When tetragonal P$_4$SnTl$_2$Zn [#121] is calculated with PBEsol, the VRH shear modulus G is 32.23 GPa, the VRH-averaged elastic modulus E is 82.64 GPa, the elastic stiffness c11 is 90.28 GPa, the elastic stiffness c12 is 49.53 GPa, the elastic stiffness c13 is 49.21 GPa and the elastic stiffness c33 is 91.60 GPa.